With vdW-DF-cx, we obtain for Ca3Bi2Br6 [R-3m] a magnetic moment per atom of 0.0 Bohr magnetons per atom. Calculations on orthorhombic CoOsBe [Imma, #74] with DFT (r2SCAN) yield a density of 13.89 g/cm^3, an energy of cohesion of 5.64 eV/atom and a D(EF) of 0.62 per eV per atom. Calculations on tetragonal FeMoF6 [P4/m, #83] with r2SCAN+U yield a calculated smallest direct band-gap energy Eg,dir of 1.80 eV. With r2SCAN+U fit to orders, mean field, we obtain for RbFeO2 [P212121] (transition: Néel) a T_N^MF (total-energy mapping) of 1311 K. Calculations on α-NaOH with r2SCAN+rVV10 yield a calculated monolayer Eg,dir − Eg of 0.00 eV, a single-layer E_vac − E_VBM (E_vac − EF for a metal) of 4.37 eV, a ΔE_vac across an isolated layer of 0.00 eV, a calculated bulk-to-monolayer band-gap widening of -0.28 eV and a net sheet magnetisation of a free-standing layer of 0 μB per nm². With DFT (PBE), we obtain for monoclinic Mg2TaN3 [Cc, #9] a magnetic moment per atom of 0.0 Bohr magnetons per atom. Calculations on Sr3Fe2O5I2 [I4/mmm] with hybrid DFT (HSE06) yield a calculated E_gap of 3.2 eV. Calculations on orthorhombic YMgSi [Pnma, #62] with DFT (r2SCAN) yield a formation energy per atom of -0.6 eV/atom. Calculations on rhombohedral Re4AsP3 [R3, #146] with DFT (r2SCAN) yield a formation energy per atom of -0.2 eV/atom. With DFT (r2SCAN), we obtain for tetragonal Ti3TaC4 [I4/mmm, #139] a formation energy per atom of -1.0 eV/atom. With r2SCAN+D4, we obtain for Lu7Te8I5 [Cm] an average volume per atom of 36 Å^3/atom. Calculations on hexagonal CuTaS2 [P6_3mc, #186] with DFT (PBE) yield a magnetic moment per atom of 0.0 Bohr magnetons per atom. With DFT (PBEsol), we obtain for monoclinic NaCo3O6 [Cm, #8] an average volume per atom of 11 Å^3/atom. Calculations on tetragonal Ba3Fe2O6 [I4/mmm, #139] with r2SCAN+U yield a maximum on-site magnetic moment of 3.72 Bohr magnetons, a volume magnetization μ0M of 0.00 T and an energy gain of the FM state over the most stable alternative spin configuration of -168 meV per magnetic atom. Calculations on tetragonal CaHg2 [I4/mmm, #139] with DFT (r2SCAN) yield a formation energy per atom of -0.5 eV/atom. When CaHg2 (phase not stated) is measured, the formation enthalpy is -169 kJ/mol (298 K, Knudsen effusion mass spectrometry). With r2SCAN+rVV10, we obtain for orthorhombic Lu2OSe2 [Pnma, #62] a magnetic moment per atom of 0.0 Bohr magnetons per atom. With G0W0 with the Bethe-Salpeter equation (from r2SCAN), we obtain for KNa2BO3 [Pmmn] an energy of the lowest-lying direct excitonic state at the G₀W₀+BSE level of 5.57 eV and a calculated binding energy of the exciton associated with the optical gap of 1.12 eV. With r2SCAN+rVV10, we obtain for tetragonal KLa2GaS5 [I4/mcm, #140] a first-step mass loss due to S release of 3.5 %. Calculations on ZnAl2S4 [Fd-3m] with DFT (PBE) yield a magnetic moment per atom of 0.0 Bohr magnetons per atom. Calculations on orthorhombic Co5Al4Si2 [Immm, #71] with DFT (r2SCAN) yield a modulus of rigidity of 116 GPa and a modulus of elasticity in tension of 285 GPa. Calculations on Cu10Te4S13 [Cm] with DFT (r2SCAN) yield an average volume per atom of 20 Å^3/atom. With DFT (r2SCAN), we obtain for Pb2Sn3Te5 [R3m] an average volume per atom of 34 Å^3/atom. Calculations on TlLu(SO4)2 [P-3m1] with DFT (r2SCAN) yield a magnetic moment per atom of 0.0 Bohr magnetons per atom. Calculations on tetragonal CsNbO3 [P4mm, #99] with the learned potential PET-MAD yield a ΔE_MLIP (lowest alternative structure found minus the crystal, both MLIP-relaxed only) of -3 meV per atom.